compound & system & functional & remark & result \\
\hline
an extra Ir atom in phosphosilicate glass with one P to eight Si & charge +2, Fermi level at mid-gap, mean over cells' lowest sites & r2SCAN+rVV10 on r2SCAN geometries & not checked against measurements; the glass is a bond-switching model & E_sol (ref. bulk Ir) 6.79 eV; solution energy relative to a free Ir atom -0.79 eV \\
amorphous Ta2O5 network & one triplet O2 molecule, most favorable site in one cell, center to nearest glass atom 2.5 Å before insertion, shortest contact after insertion 2.65 Å for O–O & r2SCAN on r2SCAN+rVV10 geometries & not checked against measurements; a learned potential made the glass; the search can miss sites where the gas takes an electron or reacts & E_sol (vs. free gas, < 0 if bound) 0.07 eV \\